DFT results

According to r2SCAN, Mn3CrS6 (space group R-3) (at 300 K) (remark: metallic, and in good metals electrons carry most of the heat; the lattice part leaves out scattering by electrons, so may be too high) has a κ$_L$ along a in a single 100 nm grain of 2.0 W m⁻¹ K⁻¹, a κ$_L$ ∥ b (within one 100 nm grain) of 2.0 W m⁻¹ K⁻¹ and a lattice thermal conductivity κ$_L$ of an individual 100 nm crystallite along the c axis of 1.7 W m⁻¹ K⁻¹.
At the r2SCAN level, double perovskite Sr$_2$ScSbO$_6$ (space group P2$_1$/c) (at T = 600 K) shows a κ$_L$ along a in a single 100 nm grain of 1.8 W m⁻¹ K⁻¹, a κ$_L$ ∥ b (within one 100 nm grain) of 1.9 W m⁻¹ K⁻¹ and a lattice thermal conductivity κ$_L$ of an individual 100 nm crystallite along the c axis of 1.7 W m⁻¹ K⁻¹.
According to r2SCAN, KSmHP$_3$O$_{10}$ (space group P$\bar{1}$) (at T = 300 K) has a κ$_L$ along a in a single 100 nm grain of 1.3 W m⁻¹ K⁻¹, a κ$_L$ ∥ b (within one 100 nm grain) of 1.0 W m⁻¹ K⁻¹ and a lattice thermal conductivity κ$_L$ of an individual 100 nm crystallite along the c axis of 1.1 W m⁻¹ K⁻¹.
According to r²SCAN+U, iron cobaltite (Co$_2$FeO$_4$) (space group Imma) (at T = 300 K) has a κ$_L$ along a in a single 100 nm grain of 14 W m⁻¹ K⁻¹, a κ$_L$ ∥ b (within one 100 nm grain) of 13 W m⁻¹ K⁻¹ and a lattice thermal conductivity κ$_L$ of an individual 100 nm crystallite along the c axis of 11 W m⁻¹ K⁻¹.